* tetragonal HfNiIrGa intermetallic [I-4m2]: DFT-r2SCAN reflectance at a wavelength of 450 nm 49 %, reflectance at a wavelength of 550 nm 60 %, reflectance at a wavelength of 633 nm 57 %, reflectance at a wavelength of 650 nm 56 %
* CeInSe2 [R-3m]: DFT-HSE06 calculated energy gap 1.5 eV
* PtCrSe4 [C2/m]: r²SCAN+rVV10 N_5d(EF) of Pt in states/(eV·Pt atom) 0.16, N_3d(EF) of Cr in states/(eV·Cr atom) 0.28, N_4p(EF) of Se in states/(eV·Se atom) 0.45
* hexagonal NaCs2C6N9 [P6_3/m]: DFT-HSE06 calculated energy gap 5.7 eV
* rhombohedral Mg2Ti2Ir3 intermetallic [R-3m]: DFT-r2SCAN wavelength of the reflectance dip 460 nm, reflectance at the dip minimum 42 %
* orthorhombic Y5As4Te [Immm]: r²SCAN+rVV10 real part of the relative permittivity at 633 nm 10, imaginary part of the dielectric constant at a wavelength of 633 nm 6.4
* CaPt4Bi12 [Im-3]: r²SCAN+rVV10 volume-normalized absorption cross section of a small nanosphere in water (400–700 nm) 15 μm²/μm³, volume-normalized absorption cross section of a small nanosphere in water (700–1350 nm) 4.2 μm²/μm³
* C12H12GdNaO12 [C2221]: r²SCAN+rVV10 shifted to the HSE06 gap refractive index at 589 nm for light polarized along a 1.73, refractive index along the b axis at 589 nm 1.83, refractive index nc at 589 nm 1.59
* CoMnCrO4 [P4122]: r²SCAN+U average Bader charge of Co 1.37 e, average Bader charge of Mn 1.82 e, average Bader charge of Cr 1.85 e, average Bader charge of O -1.26 e
* tetragonal Sc5MgZn4 intermetallic [P4/mmm]: DFT-r2SCAN unscreened free-electron (Drude) plasma energy 3.50 eV, lowest bare plasma energy over all polarisations 3.15 eV, lowest plasmon excitation energy 13.08 eV, −Re(ε)/Im(ε) at a wavelength of 633 nm 0.14, solar absorptance αs (opaque) 46 %, luminous transmittance of a 10 nm thick film 30 %
* orthorhombic calcium rhodium germanide Ca3Rh6Ge5 [Pmmn]: DFT-r2SCAN shortest Rh–Ge distance 2.39 Å, shortest Ca–Ge distance 2.95 Å, shortest Ca–Rh distance 3.03 Å
* tetragonal PdCu12Au3 intermetallic [P4/mmm]: DFT-r2SCAN reflectance at a wavelength of 450 nm 56 %, reflectance at a wavelength of 550 nm 65 %, reflectance at a wavelength of 633 nm 70 %, reflectance at a wavelength of 650 nm 72 %